With PBEsol, we obtain for a (11-20) slab of HfMoN2 (space group P-6m2, no. 187) (t_film = 8.8 Å) a workfunction of 4.07 eV. Calculations on a (001) slab of orthorhombic SrCuO2 (t_film = 6.0 Å) with PBEsol yield a workfunction of 3.49 eV. With PBEsol, we obtain for the (010) surface of Al2InGa3Sb6 (space group Cm) (6.6 Å film) (remark: doubtful) a workfunction of 4.73 eV. Calculations on a (110) slab of B2 AlRu (space group Pm-3m, no. 221) (t_film = 4.2 Å) with RPBE yield a workfunction of 4.64 eV.